First-principles data

With PET-OMat-S (machine-learned potential), we obtain for trigonal AlB₂N₃ (P3m1) (5 GPa) an isotropic average of the lattice thermal conductivity tensor at 300 K of 114.3 W/m-K, a lattice thermal conductivity perpendicular to the c axis at 300 K of 129.8 W/m-K, a lattice thermal conductivity in the c direction at 300 K of 83.40 W/m-K and an average lattice thermal conductivity of the isotopically pure crystal at 300 K of 122.5 W/m-K.

With PET-MAD-S 1.6 (machine-learned potential), we obtain for Al2AsSb (I-42d) (+2.4% biaxial strain in the (001) plane) an isotropic average of the lattice thermal conductivity tensor at 300 K of 30.36 W/m-K, a lattice thermal conductivity perpendicular to the c axis at 300 K of 31.82 W/m-K, a lattice thermal conductivity in the c direction at 300 K of 27.45 W/m-K and an average lattice thermal conductivity of the isotopically pure crystal at 300 K of 30.97 W/m-K.